Computed values

| Formula | Symmetry | Case | Functional | Remark | Result |
|---|---|---|---|---|---|
| Te2As2S | C2/m | +2.4% biaxial strain in the (100) plane | PBE+D3(BJ) | - | E(ε) − E(0) 7.706 meV atom⁻¹; mean in-plane normal stress in the tension-positive convention 2.098 GPa |
| S4 Sn1 V1 | P3m1, #156 | - | PBE+D3(BJ) | - | formation energy -0.67 eV/atom |
| N5 Nb3 Zr2 | R-3m, #166 | - | r2SCAN+D3(BJ)-ATM | doubtful: it includes the strain energy of another functional's geometry | formation energy -1.50 eV/atom |
| Br1 Cl1 Cs1 I1 Sn1 | P4/mmm, #123 | -1.2% uniaxial strain along [100] | r²SCAN | doubtful | E(ε) − E(0) 0.978 meV atom⁻¹ |
| S1 Se1 Sn1 | - | 2D sheet, +3% biaxial strain in its plane | RPBE | - | VBM depth below vacuum 6.39 eV |
| As3 Ga3 V2 | R32, #155 | - | GGA-PBE | doubtful: it includes the strain energy of another functional's geometry | formation energy 0.01 eV/atom |
| AlB2-type YSi₂ | - | - | GGA-PBEsol | without LO-TO splitting | top zone-centre optical mode 418 cm-1 |
| Ni1 P2 Rb2 | Cmcm, #63 | - | GGA-PBE | - | cell volume per atom 27.5 Å³ per atom |
| O10 Sb1 Ta1 V2 | Pm, #6 | - | GGA-PBE | - | density 5.046 g/cm^3; average nearest-neighbor distance 1.816 Å; a 3.898 Å; lattice parameter b 3.798 Å; cell parameter along the c axis 12.55 Å; angle β between the conventional lattice vectors a and c 90.04 deg |
| Ta2GeC | Immm | - | PET-OMAD-S (machine-learned potential) | without LO-TO splitting | top zone-centre optical mode 803 cm-1 |
| Ge1 Si2 | P3m1, #156 | +2% uniaxial strain along [0001] | DFT-LDA | - | calculated lowest direct bandgap 1.424 eV |
| Ag2 Ni1 Pt1 | P3m1, #156 | - | PW91 | doubtful: it includes the strain energy of another functional's geometry | formation energy 0.08 eV/atom |
| PbSnI6 | R3 | -2.4% uniaxial strain along [11-20] | SCAN | - | calculated lowest direct bandgap 0.964 eV |
| Ni1 Pt1 Si2 Ti2 | P2₁/m, #11 | +2.25% shear strain between [100] and [010] | GGA-PBEsol | - | average nearest-neighbor distance 2.393 Å; shortest Pt–neighbor distance in the first coordination shell 2.420 Å; longest Pt–neighbour distance in the first coordination sphere 2.944 Å |
| Nb2 O10 Ta1 V1 | Pm, #6 | - | GGA-PBE | doubtful | average electron effective mass 2.68 m₀ |
| Cd1 Cs1 Sb1 | P4/nmm, #129 | - | WC | - | electronic DOS in a window of about ±0.2 eV centered on the Fermi energy 0.103 states/eV per atom |
| Se4 Sn1 V1 | P2/m, #10 | -4.5% uniaxial strain along [010], other dimensions held | DFT-LDA | - | magnetic moment 0.00 μB/atom |
| C2 Co1 Ge1 Mn4 | Fmm2, #42 | - | GGA-PBE | - | magnetic moment 0.12 μB/atom |
| HfTiN2 | P-6m2 | -1% biaxial strain in the (10-10) plane | GGA-PBEsol | - | magnetic moment 0.15 μB/atom |
| Cd2 Se1 Te1 | R3m, #160 | +2.4% biaxial strain in the (0001) plane | PW91 | - | calculated band gap 0.22 eV |
| AlB3N4 | Imm2 | at 0.5 GPa | PBE0@PBE | - | calculated lowest direct bandgap 4.884 eV |
| Hf1 O6 Sr2 Zr1 | P4/mcc, #124 | - | GGA-PBE | - | a 5.799 Å; cell parameter along the c axis 8.372 Å; density 6.381 g/cm^3; average nearest-neighbor distance 2.201 Å; shortest Zr–neighbor distance in the first coordination shell 2.093 Å; longest Zr–neighbour distance in the first coordination sphere 2.108 Å |
| Al4 N1 P1 Sb2 | R3m, #160 | at 1 GPa | r²SCAN | - | cell volume per atom 21.7 Å³ per atom |
| Mg1 O1 | - | +1.2% biaxial strain in the (001) plane | PET-OMAD-S+D3(BJ) (machine-learned potential) | - | E(ε) − E(0) 2.853 meV atom⁻¹; mean in-plane normal stress in the tension-positive convention 4.060 GPa |
| ZrTi3Si4 | Pmc21 | Pmc21 order with 40% unlike pairs | SevenNet-l3i5 (machine-learned potential) | - | bulk modulus K 148 GPa |
| Nb1 P1 | I4₁md, #109 | - | r²SCAN | - | cell volume per atom 16.1 Å³ per atom |
| Bi5 Sb1 Se4 Te5 | Cm, #8 | - | MACE-MPA-0 (machine-learned potential) | - | cell volume per atom 33.8 Å³ per atom |
| S4 Si1 Ti1 | P-4m2, #115 | - | PBE+D3(BJ) | - | cell volume per atom 21.5 Å³ per atom |
| Mo3 S8 Ta1 | Imm2, #44 | +3% biaxial strain in the (010) plane | DFT-LDA | - | electronic DOS in a window of about ±0.4 eV centered on the Fermi energy 0.265 states/eV per atom; E(ε) − E(0) 26.21 meV atom⁻¹; mean in-plane normal stress in the tension-positive convention 7.853 GPa |
| 4H hexagonal Ag | - | started as P63/mmc | GGA-PBE | - | product of resistivity and electron mean free path along the c direction 9.130 10⁻¹⁶ Ω m²; structural energy difference ΔE relative to the fcc phase 3.28 meV atom⁻¹ |
| Ag1 Au1 Ga4 | Pmn2₁, #31 | - | GGA-PBEsol | - | a 3.565 Å; lattice parameter b 7.005 Å; cell parameter along the c axis 8.447 Å; density 9.190 g/cm^3; average nearest-neighbor distance 2.644 Å |
| Al1 C1 In1 | F-43m, #216 | - | optB88-vdW | - | formation energy 1.10 eV/atom |